[r²SCAN-L] ZrPd14Sn (space group P4/mmm), neutral Pd vacancy (site 4 of 5), 32-atom cell: density of states within about 0.4 eV of the Fermi energy = 0.955 states/eV per atom
[AM05] Ca2Rh3As (space group R-3m): density of states within about 0.4 eV of the Fermi energy = 0.572 states/eV per atom
[GGA-PBEsol] MoNiCu2 (space group P4mm), Pt substituting for Ni, site fraction 1/8: density of states within about 0.4 eV of the Fermi energy = 0.663 states/eV per atom
[HSE06] SrYNi2Ge4 (space group C2): density of states within about 0.4 eV of the Fermi energy = 0.303 states/eV per atom
[r²SCAN] V8W5 (space group R-3m), neutral vanadium vacancy (14-fold site), supercell of 52 atoms: density of states within about 0.4 eV of the Fermi energy = 0.817 states/eV per atom
[vdW-DF-cx] Pd5AuCu2 (space group I4/mmm): density of states within about 0.4 eV of the Fermi energy = 0.904 states/eV per atom
[GGA-PBEsol] W (space group Pm-3n), substitutional Ca (12-fold site), site fraction 1/32: density of states within about 0.4 eV of the Fermi energy = 0.556 states/eV per atom
[r²SCAN+rVV10] Ag2Cu3NiSn2 (space group Pm), neutral Cu-on-Ag antisite (next to 2 Ag, 6 Cu and 4 Sn), 32-atom cell: density of states within about 0.4 eV of the Fermi energy = 0.351 states/eV per atom
[TM] Pd12Au3Bi (space group P4/mmm): density of states within about 0.4 eV of the Fermi energy = 1.102 states/eV per atom
[r²SCAN+D3(BJ)] VIr7 (space group Fm-3m), neutral N interstitial, 32-atom cell: density of states within about 0.4 eV of the Fermi energy = 0.714 states/eV per atom
[rev-vdW-DF2] YNiGa (space group Pnma): density of states within about 0.4 eV of the Fermi energy = 0.704 states/eV per atom
[WC] Heusler HfNi2Al (space group Fm-3m): density of states within about 0.4 eV of the Fermi energy = 0.671 states/eV per atom
[r²SCAN] Co6PdNi (space group P3m1), Cu substituting for Co (site 5 of 6), 16.7% Cu substitution: density of states within about 0.4 eV of the Fermi energy = 0.790 states/eV per atom, spin polarisation near the Fermi level = -63.94 %, total spin moment per cell = 10.23 Bohr magnetons, maximum spin magnetic moment on a single atom = 2.058 Bohr magnetons
[HISS] Pt2Ga2Al (space group P-3m1): density of states within about 0.4 eV of the Fermi energy = 0.156 states/eV per atom
[SOGGA] V2Ir9Zn (space group P4/mmm), Cu substituting for Zn, site fraction 1/4: density of states within about 0.4 eV of the Fermi energy = 0.771 states/eV per atom
[HSE12s] Ba3Sr2Pd (space group Immm): density of states within about 0.4 eV of the Fermi energy = 0.924 states/eV per atom